First-principles data

B for Si in the film (site 9, with 6 Ti and 3 Si as neighbours) at a contact of amorphous Ti0.50Si0.50 on Si, sample 17
functional: PET-MAD (a learned potential, unrelaxed)
energy of segregation from the bulk: 0.0136 eV

Ga for Ge in plane 5 (site 3, with 1 Ge and 3 Si as neighbours) at a contact of amorphous Ti0.50(Si,Ge)0.50 on Si0.5Ge0.5, sample 4
functional: HSE06 + spin-orbit coupling
energy of segregation from the bulk: -0.478 eV
n-SBH change: 0.774 eV